| Crystal | Space group | Functional | Density of states at the Fermi energy [per eV per atom] |
|---|---|---|---|
| O4 Pd1 Sb1 | Cmmm | r2SCAN meta-GGA | 0.188 |
| Sr4La12Ni16Sn29Sb3 | Cmm2 | r2SCAN meta-GGA | 0.43 |
| Ge3 S2 Se1 | Pnma | r²SCAN+rVV10 | 0.007 |
| Ir16 Li1 O48 Sr7 | Cm | r2SCAN meta-GGA | 0.00 |
| Si2 Tc1 W7 | Pmma | r2SCAN meta-GGA | 0.42 |
| Ba1 Ge2 La1 Pd4 Si2 | P4/mmm | r2SCAN meta-GGA | 0.522 |
| B6 V5 | I4₁/amd | r2SCAN meta-GGA | 0.34 |
| Ga1 Ir5 Ta4 | P2/m | r2SCAN meta-GGA | 0.60 |
| N7 Sc5 Ti4 | R-3m | r2SCAN meta-GGA | 0.386 |
| Ag6 Au17 Ni1 | Immm | r2SCAN meta-GGA | 0.28 |
| Ge3 N12 Ti14 | P-6m2 | r2SCAN meta-GGA | 0.383 |
| As4 Cs2 Sc5 Te6 Th3 | R-3m | r2SCAN meta-GGA | 0.36 |
| NiAs-type cobalt monoantimonide | P6₃/mmc | r2SCAN meta-GGA | 0.489 |